DFT results

amorphous InZnO_x (In/Zn = 1/2), Zn atom (bonded to 5 O; 3.22 Å from the defect) at interstitial H (charge -1; as H on metal; nearest metals Zn at 1.9 Å, In at 1.9 Å, Zn at 1.9 Å, Zn at 3.2 Å and Zn at 3.2 Å) by r2SCAN (remark: such values missed their lab check; a learned potential made the glass; usually not the lowest form at this charge; includes a lasting rearrangement of the glass) => QCC C_Q for Zn-67 17.1 MHz, quadrupolar asymmetry 0.42
amorphous InZnO_x (In/Zn = 1/5), Zn atom (bonded to 4 O; 3.31 Å from the defect) at an O vacancy (charge +2; the missing O was bonded to 4 Zn; nearest metals Zn at 1.7 Å, Zn at 2.4 Å, Zn at 2.7 Å, Zn at 2.9 Å and In at 3.1 Å) by HSE06 on r2SCAN geometries (remark: such values missed their lab check; a learned potential made the glass; includes a lasting rearrangement of the glass) => QCC C_Q for Zn-67 -24.3 MHz
amorphous GaZnO_x (Ga/Zn = 1/2), Zn atom (bonded to 4 O at 1.89 to 2.00 Å), pristine structure from quench run 7 by LAK on r2SCAN geometries (remark: such values missed their lab check; a learned potential made the glass) => QCC C_Q for Zn-67 -9.5 MHz
amorphous GaZnO_x (Ga/Zn = 1/1), Zn atom (bonded to 4 O; 3.25 Å from the defect) at interstitial H (charge -1; as H on metal; nearest metals Ga at 1.6 Å, Zn at 2.2 Å, Ga at 2.5 Å, Zn at 2.9 Å and Zn at 3.0 Å) by HSE06 on r2SCAN geometries (remark: such values missed their lab check; a learned potential made the glass; usually not the lowest form at this charge) => QCC C_Q for Zn-67 -33.1 MHz
a-InGaZnO (In:Ga:Zn = 1:1:2), Zn atom (bonded to 4 O; 3.25 Å from the defect) at interstitial H (charge -1; as a hydroxyl; nearest metals Ga at 2.3 Å, Ga at 2.4 Å, In at 2.8 Å, In at 2.8 Å and Zn at 2.9 Å) by HSE06 on r2SCAN geometries (remark: such values missed their lab check; a learned potential made the glass; it may ionize in a larger cell; metals trap two of the electrons, and in HSE06 such forms are almost never as stable as charge +1; includes a lasting rearrangement of the glass) => QCC C_Q for Zn-67 12.0 MHz
a-InGaZnO (In:Ga:Zn = 2:3:1), Zn atom (bonded to 5 O at 2.02 to 2.33 Å), pristine structure from quench run 6 by r2SCAN with semicore states (remark: such values missed their lab check; a learned potential made the glass) => QCC C_Q for Zn-67 15.5 MHz
amorphous In-Ga-Zn oxide (In:Ga:Zn = 2:1:2), Zn atom (bonded to 4 O at 1.94 to 2.05 Å) (the higher in coupling of 2 such), defect-free, quenched sample 5 by LAK on r2SCAN geometries (remark: such values missed their lab check; a learned potential made the glass) => QCC C_Q for Zn-67 25.5 MHz
amorphous InZnO_x (In/Zn = 1/1), Zn atom (bonded to 4 O; 3.57 Å from the defect) at an O vacancy with one H 3.6 Å away (charge -1; as H on metal; the missing O was bonded to 1 In and 3 Zn; the metals nearest to the vacant site are In at 2.0 Å, Zn at 2.1 Å, In at 2.4 Å, In at 2.6 Å and Zn at 3.1 Å) by r2SCAN (remark: such values missed their lab check; a learned potential made the glass; it may ionize in a larger cell; metals trap two of the electrons, and in HSE06 such forms are almost never as stable as charge +1) => QCC C_Q for Zn-67 -18.2 MHz, quadrupolar asymmetry 0.59
a-InGaZnO (In:Ga:Zn = 1:1:4), Zn atom (bonded to 4 O; 3.56 Å from the defect) at an O vacancy with one H 2.9 Å away (charge -1; as H on metal; the missing O was bonded to 4 Zn; the metals nearest to the vacant site are Zn at 1.1 Å, Zn at 1.6 Å, Zn at 2.2 Å, Zn at 3.2 Å and Zn at 3.3 Å) by HSE06 on r2SCAN geometries (remark: such values missed their lab check; a learned potential made the glass; metals trap two of the electrons, and in HSE06 such forms are almost never as stable as charge +1; includes a lasting rearrangement of the glass; the sign means little, as η is near 1) => QCC C_Q for Zn-67 -13.8 MHz
amorphous In-Zn oxide (In:Zn = 1:3), Zn atom (bonded to 4 O at 1.86 to 2.48 Å), defect-free, quenched sample 7 by r2SCAN with semicore states (remark: such values missed their lab check; a learned potential made the glass) => QCC C_Q for Zn-67 40.9 MHz
amorphous GaZnO_x (Ga/Zn = 1/5), Zn atom (bonded to 4 O at 1.87 to 2.38 Å), pristine structure from quench run 7 by LAK on r2SCAN geometries (remark: such values missed their lab check; a learned potential made the glass) => QCC C_Q for Zn-67 43.0 MHz
amorphous In-Ga-Zn oxide (In:Ga:Zn = 3:1:2), Zn atom (bonded to 4 O; 3.58 Å from the defect) at an O vacancy holding one H (charge -1; as H on metal; the missing O was bonded to 1 In, 1 Ga and 2 Zn; nearest metals Ga at 2.0 Å, Zn at 2.1 Å, Zn at 2.1 Å, In at 2.5 Å and Ga at 3.3 Å) by LAK on r2SCAN geometries (remark: such values missed their lab check; a learned potential made the glass; it may ionize in a larger cell; metals trap two of the electrons, and in HSE06 such forms are almost never as stable as charge +1) => QCC C_Q for Zn-67 -20.7 MHz
a-InGaZnO (In:Ga:Zn = 4:1:1), Zn atom (bonded to 5 O; 3.38 Å from the defect) at interstitial H (charge +1; as a hydroxyl; nearest metals In at 2.5 Å, Zn at 2.5 Å, In at 2.6 Å, In at 2.8 Å and In at 3.0 Å) by LAK on r2SCAN geometries (remark: such values missed their lab check; a learned potential made the glass) => QCC C_Q for Zn-67 -12.3 MHz
amorphous Ga-Zn oxide (Ga:Zn = 5:1), Zn atom (bonded to 4 O; 3.81 Å from the defect) at an O vacancy (charge +2; the missing O was bonded to 3 Ga; nearest metals Ga at 2.0 Å, Ga at 2.2 Å, Ga at 2.2 Å, Ga at 3.1 Å and Ga at 3.6 Å) by HSE06 on r2SCAN geometries (remark: such values missed their lab check; a learned potential made the glass) => QCC C_Q for Zn-67 46.5 MHz
amorphous In-Ga-Zn oxide (In:Ga:Zn = 2:1:3), Zn atom (bonded to 4 O at 1.96 to 2.06 Å), defect-free, quenched sample 3 by LAK on r2SCAN geometries (remark: such values missed their lab check; a learned potential made the glass) => QCC C_Q for Zn-67 -17.0 MHz
amorphous GaZnO_x (Ga/Zn = 2/1), Zn atom (bonded to 4 O at 1.98 to 2.13 Å), pristine structure from quench run 4 by LAK on r2SCAN geometries (remark: such values missed their lab check; a learned potential made the glass) => QCC C_Q for Zn-67 -21.7 MHz